DFT results

## SnSe (P21/m)
DFT-r2SCAN results
hole mass (harmonic mean over directions): 0.130 m_e
measured: SnSe (orthorhombic, distorted NaCl, Pnma): hole mass 0.15 m_e